* Li6NBr3 (space group C2/m): DFT-PBE minimum pair distance r_min around Li sites 1.924 Å